First-principles data

Within PET-OMat-S (machine-learned potential), Ti₂Fe₂Ir₂AlGa [P4̄m2] (1 + 1 superlattice) is found to have a shear modulus (VRH average) of 107.7 GPa, a Young's modulus E in the Hill approximation of 274.0 GPa, a ν_VRH of 0.272, a longitudinal wave velocity of the polycrystalline aggregate of 5.685 km/s, an isotropic aggregate V_S of 3.183 km/s and a Debye temperature Θ_D from the average sound velocity of 443.6 K.